Ca2Ru2SnSi (P4mm) | DFT-r2SCAN | optical reflectivity R at 450 nm 40 % | optical reflectivity R at 550 nm 45 % | optical reflectivity R at 633 nm 45 % | optical reflectivity R at 650 nm 45 %
LaNi2P2Zr (P-3m1) | DFT-r2SCAN | optical reflectivity R at 450 nm 41 % | optical reflectivity R at 550 nm 41 % | optical reflectivity R at 633 nm 40 % | optical reflectivity R at 650 nm 39 %
NiAl2 (I4/mcm) | DFT-r2SCAN | optical reflectivity R at 450 nm 47 % | optical reflectivity R at 550 nm 56 % | optical reflectivity R at 633 nm 71 % | optical reflectivity R at 650 nm 72 %
AsBiGaSr2 (P21/m) | r²SCAN+rVV10 | optical reflectivity R at 450 nm 36 % | optical reflectivity R at 550 nm 32 % | optical reflectivity R at 633 nm 30 % | optical reflectivity R at 650 nm 31 %
AgLaNiP2 (P4/nmm) | DFT-r2SCAN | optical reflectivity R at 450 nm 44 % | optical reflectivity R at 550 nm 44 % | optical reflectivity R at 633 nm 41 % | optical reflectivity R at 650 nm 42 %
CaInLa2 (P4/mmm) | DFT-r2SCAN | optical reflectivity R at 450 nm 53 % | optical reflectivity R at 550 nm 58 % | optical reflectivity R at 633 nm 56 % | optical reflectivity R at 650 nm 58 %
ScTi2Ni9 (P4/mmm) | DFT-r2SCAN | optical reflectivity R at 450 nm 65 % | optical reflectivity R at 550 nm 65 % | optical reflectivity R at 633 nm 67 % | optical reflectivity R at 650 nm 67 %
Mg2MoRu (P4mm) | DFT-r2SCAN | optical reflectivity R at 450 nm 58 % | optical reflectivity R at 550 nm 56 % | optical reflectivity R at 633 nm 51 % | optical reflectivity R at 650 nm 50 %
Co6NiRh (P-6m2) | DFT-r2SCAN | optical reflectivity R at 450 nm 68 % | optical reflectivity R at 550 nm 70 % | optical reflectivity R at 633 nm 68 % | optical reflectivity R at 650 nm 68 %
Al3Gd3Ge2Os (P-62m) | DFT-r2SCAN | optical reflectivity R at 450 nm 50 % | optical reflectivity R at 550 nm 45 % | optical reflectivity R at 633 nm 48 % | optical reflectivity R at 650 nm 48 %
Sn3Sr2Zn (Cm) | DFT-r2SCAN | optical reflectivity R at 450 nm 47 % | optical reflectivity R at 550 nm 48 % | optical reflectivity R at 633 nm 45 % | optical reflectivity R at 650 nm 45 %
AgS8Ti4 (R-3m) | DFT-r2SCAN | optical reflectivity R at 450 nm 24 % | optical reflectivity R at 550 nm 33 % | optical reflectivity R at 633 nm 36 % | optical reflectivity R at 650 nm 36 %
MgPdRuSn (F-43m) | DFT-r2SCAN | optical reflectivity R at 450 nm 37 % | optical reflectivity R at 550 nm 46 % | optical reflectivity R at 633 nm 53 % | optical reflectivity R at 650 nm 54 %
P2SbSc6Se3 (C2/m) | DFT-r2SCAN | optical reflectivity R at 450 nm 32 % | optical reflectivity R at 550 nm 30 % | optical reflectivity R at 633 nm 30 % | optical reflectivity R at 650 nm 30 %
Mg9In4 (I4/m) | DFT-r2SCAN | optical reflectivity R at 450 nm 86 % | optical reflectivity R at 550 nm 87 % | optical reflectivity R at 633 nm 86 % | optical reflectivity R at 650 nm 86 %
Ag4Ca5Mg (P4/mmm) | DFT-r2SCAN | optical reflectivity R at 450 nm 58 % | optical reflectivity R at 550 nm 59 % | optical reflectivity R at 633 nm 68 % | optical reflectivity R at 650 nm 68 %
CScZr (P21/c) | DFT-r2SCAN | optical reflectivity R at 450 nm 30 % | optical reflectivity R at 550 nm 35 % | optical reflectivity R at 633 nm 39 % | optical reflectivity R at 650 nm 41 %
FePt2Ag (R-3m) | DFT-r2SCAN | optical reflectivity R at 450 nm 53 % | optical reflectivity R at 550 nm 61 % | optical reflectivity R at 633 nm 68 % | optical reflectivity R at 650 nm 68 %
La2Mn3Cu9As7 (P-6) | DFT-r2SCAN | optical reflectivity R at 450 nm 50 % | optical reflectivity R at 550 nm 53 % | optical reflectivity R at 633 nm 52 % | optical reflectivity R at 650 nm 52 %
CaAg2Sb2 (Cmcm) | DFT-r2SCAN | optical reflectivity R at 450 nm 37 % | optical reflectivity R at 550 nm 44 % | optical reflectivity R at 633 nm 54 % | optical reflectivity R at 650 nm 57 %
Fe4RuTa5 (P4/mmm) | DFT-r2SCAN | optical reflectivity R at 450 nm 52 % | optical reflectivity R at 550 nm 54 % | optical reflectivity R at 633 nm 53 % | optical reflectivity R at 650 nm 53 %
In4Pt13Sc6 (Im-3m) | DFT-r2SCAN | optical reflectivity R at 450 nm 55 % | optical reflectivity R at 550 nm 52 % | optical reflectivity R at 633 nm 52 % | optical reflectivity R at 650 nm 51 %
Ba3Mg2Bi2Sb2 (C2/m) | r²SCAN+rVV10 | optical reflectivity R at 450 nm 43 % | optical reflectivity R at 550 nm 39 % | optical reflectivity R at 633 nm 38 % | optical reflectivity R at 650 nm 38 %
AgF2Ni (R-3m) | r²SCAN+U+rVV10 | optical reflectivity R at 450 nm 8 % | optical reflectivity R at 550 nm 61 % | optical reflectivity R at 633 nm 64 % | optical reflectivity R at 650 nm 64 %